RPBE on r2SCAN+rVV10 geometries run on one Ag atom on defect-free freestanding single-layer GaSe (remark: the same calculation in r2SCAN+rVV10 missed its lab check) finished: depth of the deepest binding site below the free-atom energy (positive if bound) = 0.05 eV, penetration transition-state energy vs. free atom = 1.62 eV
harmonic transition-state theory on r2SCAN+rVV10//rev-vdW-DF2 run on CH3OH* → CH3* + OH* on Ni(111) (remark: the same calculation in rev-vdW-DF2 missed its lab check on barriers) finished: log10 of the forward rate constant in s⁻¹ at 200 °C = -4.7, log10 of the forward rate constant in s⁻¹ at 300 °C = -1.7, log10 of the forward rate constant in s⁻¹ at 400 °C = 0.5, log10 of the site-normalized backward rate constant in s⁻¹ at unit coverages, 300 °C = -11.0, log10 of the reactive uptake coefficient per gas-surface collision at T = 300 °C = -11.5